First-principles data

## wurtzite AlN [#186], Ca-vacancy pair (CaAl–VN), charge +1, spin 1/2, about Cs symmetry, nucleus: N with 4 Al at 1.85 to 1.91 Å, 1.85 Å from the atom with the most spin, mean of 2 alike
r2SCAN on HSE06 geometries results
remark: in a test radical the isotropic part was over 25% off the all-electron value
isotropic part of the nitrogen-14 hyperfine tensor: 9.13 MHz
¹⁴N anisotropic hyperfine constant b (A∥ = a + 2b): 2.03 MHz